Calculated properties

Compound & Symmetry & Case & Functional & Remark & Result \\
\hline
Ca3La2 & R-3m, rhombohedral & neutral interstitial hydrogen, 35 atoms per supercell & TM & - & mean density of states in a window of roughly ±0.4 eV centred on EF 1.330 states/eV per atom \\
MnFe3PdNi & Pm, monoclinic & cobalt incorporated on the palladium sublattice, 1 in every 6 substituted & r2SCAN & - & mean density of states in a window of roughly ±0.4 eV centred on EF 0.664 states/eV per atom; spin polarization ratio near the Fermi energy -60.03 % \\
MgLa2Au3Ga4 & P-4m2, tetragonal & - & AM05 & - & mean density of states in a window of roughly ±0.4 eV centred on EF 0.517 states/eV per atom \\
CaYPt4Sn2 & P-6m2, hexagonal & silver incorporated on the platinum sublattice (next to 3 Ca, 4 Pt, 3 Sn and 1 Y), 1 in every 16 substituted & HSEsol & - & mean density of states in a window of roughly ±0.4 eV centred on EF 0.383 states/eV per atom \\
Ca2Ni4InSb3 & C222, orthorhombic & strontium incorporated on the calcium sublattice, 1 in every 6 substituted & PBEsol & - & mean density of states in a window of roughly ±0.4 eV centred on EF 0.553 states/eV per atom \\
antiperovskite Cr3PtN & - & tin incorporated on the platinum sublattice, 25% Sn-doped & HSE06 & not the ground state; doubtful & mean density of states in a window of roughly ±0.4 eV centred on EF 0.584 states/eV per atom \\
Bi2Sb3GaTe9 & Cm, monoclinic & - & r2SCAN+D3(BJ) & - & mean density of states in a window of roughly ±0.4 eV centred on EF 0.147 states/eV per atom \\
NbW3Se4Te4 & P3m1, trigonal & neutral antisite tungsten on the selenium sublattice (site 2 of 4), 36 atoms per supercell & r2SCAN+rVV10 & - & mean density of states in a window of roughly ±0.4 eV centred on EF 0.340 states/eV per atom \\